With Boltzmann equation in r2SCAN+rVV10, we obtain for Sn5Se7 [#12] an off-diagonal share of the lattice thermal conductivity at room temperature from r2SCAN Boltzmann transport of 16.58 % and a mean relative phonon linewidth at room temperature (BTE, r2SCAN) of 3.68 %.